Within rev-vdW-DF2, OH(ads) on Ir(211) with an initial acetylacetonate coverage of 1.6 per nm² (1.82 nm² cell, acac: acetylacetonate) (remark: the layer has a lower arrangement that the search missed; the search may have missed a lower arrangement of the layer) is found to have a smallest bond length between O of the adsorbate and Ir of the surface of 2.11 Å and an intra-adsorbate O–H bond length of 0.98 Å.
A tin–copper defect pair (Sn_Hf–Cu_i) in monoclinic HfO2 (charge +1, atom: Cu with 4 O at 1.92 to 2.41 Å, 1 Sn at 2.54 Å and 3 Hf at 2.68 to 2.82 Å, part of the defect) was studied in r2SCAN ΔSCF (remark: such values missed their lab check, which had only other elements), where its Cu 2p BE shift referenced to the copper-on-hafnium defect with charge -3 equals 3.04 eV, its initial-state Cu 2p binding-energy shift with respect to the Cu_Hf defect with charge -3 equals 3.29 eV and its final-state contribution to the Cu 2p core-level shift relative to Cu on the Hf site in charge state -3 equals -0.25 eV.
Within B3LYP-D4/C-PCM, TS3 (Si–N bond cleavage, Si nitride model cluster SiF3-N(SiH3)2, aqueous HF2⁻ etchant) (4 further explicit waters, etchant at 1 mol/L, associative path; at this point: 2 H transfers) is found to have an interatomic distance r(Si-N) for the bond to the departing group of 1.887 Å and an absolute value of the imaginary frequency of 565 cm-1.
Within r²SCAN, an additional O atom in a-Ni50Ta50 (one simulation box, in the deepest energy well, surrounded by Ta at 2.05, 2.06, 2.06 and 2.07 Å) (remark: a learned potential made the glass) is found to have a vibrational frequency ν_min of O (lowest of 3 modes, fixed host) of 415 cm-1, an O local vibrational mode (LVM) frequency (middle of three, fixed host) of 457 cm-1 and a vibration frequency of the stiffest of the three oxygen modes in a static host of 517 cm-1.
Within RPBE//r2SCAN+rVV10, the reaction NH2(surface) + 1/2 Br2(g) → Br(surface) + 1/2 N2(g) + H2(g) on AlN(0001) with 75% of the surface Al atoms terminated by NH2 and 25% by NH3, after replacement of 9.0 NH2/nm² with Br (1.00 nm^2 surface supercell) (remark: not checked against measurements; a rebuilt layer, which a real surface needn't reach; the polar slab has an unscreened field) is found to have an average reaction energy from zero to this coverage of -0.16 eV.
A calcium–fluorine defect pair (Ca_Ga–F_i) in wurtzite GaN (charge -1, spin 1/2, about C1 symmetry, nucleus: N with 3 Ga at 1.89 to 2.04 Å and 1 Ca at 2.40 Å, with the most spin) was studied in r2SCAN on HSE06 geometries (remark: in a test radical the isotropic part was over 25% off the all-electron value), where its isotropic ¹⁴N hfcc equals 49.4 MHz and its dipolar hyperfine coupling T of ¹⁴N (A∥ = A_iso + 2T) equals 36.0 MHz.
Carbon at the lanthanum position (C_La) in A-type La2O3 (net magnetization 1 μB (q = 0), 0 μB (q = -1), metastable geometry for q = 0) was studied in HISS (remark: it has rearranged away from the named sites; one charge is never the lowest (negative U); other motions may carry the capture; one vibration describes it poorly; such barriers missed their lab check, and real ones can be far lower), where its Marcus barrier height for electron trapping at the defect with charge 0 equals 0.05 eV.
Within HISS, selenium at the oxygen position (Se_O) in bixbyite In2O3 (space group Ia-3) (spin magnetic moments of 1 and 0 μB in charge states +5 and +4, respectively) (remark: it has rearranged away from the named sites; one charge is never the lowest (negative U); an unsure charge correction; such values missed their lab check) is found to have a vertical emission energy for radiative capture of an electron by the defect in charge state +5 of 1.87 eV.
Chromium at the indium position (Cr_In) in cubic InP (space group F-43m) (spin magnetic moments of 2 and 3 μB in charge states +1 and 0, respectively) was studied in HISS (remark: may be a broken-symmetry spin state), where its offset ΔQ of the potential energy curve minima for charge states +1 and 0 equals 2.32 amu^½ Å and its max. atomic displacement, +1/0 equals 0.14 Å.
The etch step (*O)SiF3 + HF(g) → *OH + SiF4(g) (HF breaking the last Si-O back bond; once the site has reacted with 2 HF) on amorphous SiO2 with an areal fluorine density of 4.1 atoms/nm² (Si site, reactant r(Si-F) = 1.56, 1.57, 1.57 Å and r(Si-O) = 1.60 Å, rupture of the 1.60 Å bond, A_cell = 1.45 nm²) was studied in r2SCAN+rVV10 (remark: one patch of a glass that a learned potential made; one site of one small amorphous model; the surface is metastable, as it has a lower form), where its length of the newly formed O–H bond in the product equals 0.97 Å.
Within LAK on r2SCAN geometries, Si3Ge:Cd (P-4m2, [Cd] = 7.5×10²⁰ cm⁻³, 6.25% of Ge sites) (ordered alloy, periodic dopants in charge state q = 0, undoped lattice parameters from r2SCAN, w/o SOC) (remark: not checked against measurements; its carriers are neither clearly free nor bound; the valence band edge is ill-defined) is found to have a theoretical ⟨E⟩ − Ev of the majority-spin impurity band in the bandgap of 0.12 eV, a theoretical lower edge of the majority-spin in-gap impurity band relative to the VBM of -0.15 eV, a theoretical highest energy of the dopant-induced gap band in the majority spin channel with respect to the VBM of 0.32 eV, an occupied fraction of the impurity-derived majority-spin gap states of 49 %, a weight of the majority-spin in-gap impurity states on the Cd site of 15 % and a total projected weight on Cd's neighbors of the in-gap impurity states in the majority spin channel of 25 %.
Within r²SCAN, Ar_i diffusion in cubic HfN (space group Fm-3m) (highest transition state on the 3D diffusion pathway, Ar neighbors N ×4 and Hf ×6, host N moved off-lattice, with Ar dislodging one N and taking its place in the equilibrium geometry) is found to have an Ar LVM energy (lowest of 3 modes, fixed host) of 35 meV, a ħω_2 of Ar in the frozen host (ω1 ≤ ω2 ≤ ω3) of 37 meV and a highest vibrational mode energy ħω of Ar (host atoms fixed) of 42 meV.
Within r2SCAN molecular dynamics, the recoil ejection of MoF from the surface of (100)-oriented molybdenum with 7.6 × 10¹⁴ fluorine atoms/cm² added to its bare surface (MoF incl. shared ligands, outward surface-normal recoil of 7.767 eV (one trajectory), 8 Mo-Mo and 1 F-Mo surface bonds, Mo 1.60 Å below the top atom, 0.79 nm² cell, 0 K) is found to have a net potential-energy increase ΔEp after 15.51 fs of 1.45 eV, a net potential-energy increase ΔEp after 32.62 fs of 2.99 eV, a net potential-energy increase ΔEp after 51.42 fs of 4.02 eV, a net potential-energy increase ΔEp after 73.06 fs of 4.88 eV, a net potential-energy increase ΔEp after 102.48 fs of 5.58 eV and a net potential-energy increase ΔEp after 134.8 fs of 5.99 eV.
The reaction Si-CH3 + CH3OH → Si-OCH3 + CH4 of one molecule with one Si-CH3 bond in organosilicate glass (SiCOH) with one methyl group to each Si (modelled as Si22C22O33H66) (at one 1.86 Å bond picked as typical, with the attacked Si bonded to 2 O and 2 C, and the leaving C to 3 H and 1 Si at angles of 110°, 111° and 112° to the bond, with the molecule beside it, before it reacts) was studied in r2SCAN+rVV10 (remark: the glass is a bond-switching model), where its leaving-group distance d(Si–C_lg) at the attacked Si equals 1.85 Å, its distance of the molecule's oxygen atom from the attacked silicon atom equals 3.37 Å, its separation of the migrating hydrogen from the molecule-derived oxygen equals 0.97 Å and its d(C_leaving–H_transferred) equals 3.50 Å.
An ordered monolayer of the phosphonic acid C8H19O3P (R-PO(OH)2 → RPO3H* + ½ H2, R = octyl) on bare Re(0001) (3.81 molecules per nm², 1 per cell) was studied in rev-vdW-DF2, where its number of gauche dihedrals in the tail chains equals 0 per cell, its number of adsorbate–surface bonds averaged over the molecules equals 3 per molecule and its mean bond length between adsorbate O and surface Re equals 2.32 Å.
Within PBEsol ΔSCF on r2SCAN+rVV10 geometries, a C atom (bonded to 3 H and C; one of 2 alike) of intact adsorbed ZnEt2 on hydroxylated wurtzite ZnO(0001) surface with 5.6 OH per nm² in bridge sites (surface coverage 0.92 nm⁻²) (remark: not checked against measurements; the slab has an unscreened polarization field; at best metastable, as a reacted form is lower; a bond of the surface opens) is found to have a C 1s core-level shift (CLS) relative to C bonded to 3 H and C in gas-phase ZnEt2 of -2.17 eV.
The ligand transfer O* + BF3 → O-BF2* + F*, which hands F to a top Al atom (originally bonded to 3 O) on clean α-Al2O3(0001) (1.37 nm^2 surface supercell) was studied in ωB97M-V//r2SCAN+rVV10 (remark: not checked against measurements; other bonds change too), where its reverse activation energy equals 0.83 eV.
A carbon–germanium defect pair (C_O–Ge_Ga) in monoclinic Ga2O3 (charge 0, spin 1/2, on the Ga site with 4 O at a mean 1.84 Å and the O site with 3 Ga at a mean 1.87 Å, about C1 symmetry, nucleus: C with 1 Ge at 1.83 Å and 2 Ga at 1.89 to 1.93 Å, part of the defect and with the most spin) was studied in HSE06, where its A_iso(¹³C) equals 87.1 MHz, its anisotropic ¹³C HFC A_aniso (A∥ = A_iso + 2A_aniso) equals 71.1 MHz, its ∫(ρ↑ − ρ↓) dV over the atom's Voronoi cell equals 0.810 electrons, its PAW-sphere s spin population of the atom equals 0.026 electrons and its atomic p spin population ρp (PAW sphere) equals 0.400 electrons.
Within HSE06, V_As near the HfO2/GaAs(110) interface (site 3.1 Å inside GaAs from interface 1, where the upper (110) face of GaAs meets HfO2, with 4 Ga nearest neighbours) (remark: one site in one model; the defect moves or rebonds away from this site; this method missed its lab check; includes rebonding) is found to have a total mass-weighted displacement, +1/-1 of 13.7 amu^½ Å.
The reaction Zr(OiPr)2* + F* + iPrOH(g) → Zr(OiPr)3* + HF(g) at the added Zr atom (originally bonded to 6 F) on β-ZrF4(100) plus one ZrF4 formula unit (1.54 nm^2 surface supercell) was studied in ωB97M-V//r2SCAN+rVV10 (remark: not checked against measurements; a state may be metastable), where its reaction energy of the ligand's uptake equals 0.39 eV.
A Ga atom (bonded to 5 O at 1.86 to 2.13 Å) (the lower in coupling of 2 such) in amorphous Ga-Zn oxide (Ga:Zn = 5:1) (defect-free, quenched sample 8) was studied in r²SCAN (remark: such values missed their lab check; a learned potential made the glass), where its gallium-71 quadrupolar coupling C_Q equals -16.5 MHz and its electric field gradient asymmetry parameter equals 0.54.
the aqueous reaction of OH⁻ and N(CH3)4⁺ with Si(NHSiH3)F2-NHSiH3 (a model cluster for Si3N4) that breaks the Si–N bond (extra explicit H2O: 3, etchant: 1 mol/L, preassociated, mechanism: associative, path: alternative to lowest found) was studied in r2SCAN-D4/SMD//B3LYP-D4 (remark: this method missed its lab check; the vibrations don't confirm a saddle; ωB97M-V's Si-N barriers are far below those from measured etch rates), where its ΔG‡(25 °C, largest rise from reactants or any earlier minimum) equals 42.6 kJ mol⁻¹.
Within r2SCAN+rVV10, the reaction Sn-O + HCl → Sn-Cl + H-O of one molecule with one Sn-O bond in SnO2 with an amorphous structure (at a typical 2.05 Å bond making Sn–O–Sn angles of 102° and 130°, target Sn bonded to 6 O, leaving O to 3 Sn) (remark: this method missed its lab check on reaction energies; a learned potential made the glass; other bonds change too; the search is unsure in glasses with a metal; the molecule falls apart with no barrier; includes a lasting rearrangement of the glass) is found to have a ΔE_rxn (vs. free molecule + empty glass, negative = favourable) of 2.07 eV.
Within r2SCAN+rVV10, the etch step SF6(g) → F (on 2 Zr) + SF5 (on 1 O and 1 Zr) (SF6 breaking its S-F bond) on ZrO2(001) (monoclinic phase, bare surface) (1.07 nm^2 surface supercell) (remark: the surface is metastable, as it has a lower form) is found to have a fluorine-sulfur distance in the transition-state geometry, for the bond that breaks of 2.24 Å and a lower bound on the imaginary frequency of the transition state of 277 cm-1.
An ordered monolayer of the carboxylic acid C11H5F17O2 (R-COOH → RCOO* + ½ H2, R = 1H,1H,2H,2H-perfluorodecyl) on clean silver (111) surface (3.47 molecules/nm², 1 per cell) was studied in rev-vdW-DF2, where its number of gauche dihedrals in the tail chains equals 0 per cell, its number of adsorbate–surface bonds averaged over the molecules equals 3 per molecule and its mean bond length between adsorbate O and surface Ag equals 2.37 Å.
Within r²SCAN, the carbon-oxygen complex with each atom occupying its own nickel vacancy in an off-centre position in cubic NiAl (space group Pm-3m) (CsCl type structure, 108-site supercell, 5.20 Å apart, on lattice sites 4.96 Å apart, sharing no host neighbours, C beside 1 Ni and 4 Al, O beside 4 Al and 1 Ni) (remark: not checked against measurements; the lone C has another site of nearly the same energy; may include binding to the vacancies beside the guests) is found to have a pair binding energy (positive when binding is favorable) of 0.072 eV.
a bilayer of α-In2Se3-type Al2Se3 (fourfold side down) in AbBcA BcCaB stacking (atomic planes listed from the bottom, A/B/C for anions and a/b/c for cations) was studied in HSE06 on r2SCAN+rVV10 geometries (remark: not checked against measurements), where its theoretical energy gap equals 0.5 eV.
Within r2SCAN molecular dynamics, one impact of a neutral 25 eV H atom on clean Si(100)-p(2×2) asymmetric-dimer surface after addition of 13.5 F/nm² (projectile launched perpendicular to the surface, aimed to miss fluorine at height 1.0 Å by 0.72 Å and silicon at depth 0.2 Å by 1.81 Å, 0 K substrate, negative depths lie above the highest host atom) (remark: one trajectory, not a mean) is found to have a projectile kinetic energy at 5.7 fs of 23.51 eV, a projectile kinetic energy at 6.6 fs of 23.57 eV, a projectile kinetic energy at 12.5 fs of 9.77 eV, a projectile kinetic energy at 15.4 fs of 23.29 eV, a projectile kinetic energy at 25.3 fs of 21.10 eV and a projectile kinetic energy at 34.7 fs of 21.50 eV.
Within DD-PBE0 on HSE06 geometries, an aluminum–silicon defect pair (Al_Si–Si_Hf) in hafnon (HfSiO4) (charge 0, spin 1/2, about C1 symmetry, nucleus: Si with 4 O at 1.57 to 1.64 Å, 2.77 Å from the atom with the most spin) (remark: a lower, rearranged state exists) is found to have a ∫(ρ↑ − ρ↓) dV over the atom's Voronoi cell of -0.004 electrons.
Within HSE06 on r2SCAN geometries, an In atom (bonded to 5 O; 3.89 Å from the defect) at interstitial H (charge -1; as H on metal; nearest metals Zn at 1.9 Å, Ga at 2.0 Å, In at 2.1 Å, In at 3.1 Å and In at 3.1 Å) in amorphous oxide with a metal composition of In:Ga:Zn = 10:1:1 (remark: such values missed their lab check, which had only other elements; a learned potential made the glass; usually not the lowest form at this charge) is found to have an indium-115 quadrupolar coupling C_Q of -164 MHz.
a single Ni adatom on bare C54-TiSi2(001) (surface reactions not excluded) was studied in RPBE (remark: the same calculation in r2SCAN+rVV10 missed its lab check; may include a change of the surface itself; it reacts with the surface, and a lower structure may well be missing; the thin slab distorts; the surface is metastable, as it has a lower form), where its energy required to remove the adatom from the surface to vacuum as a free atom equals 4.70 eV.
Within r²SCAN, Re diffusion in bulk bcc W (remark: this method missed its lab check) is found to have an activation energy for migration of the Re–vacancy pair on W sites of 1.97 eV.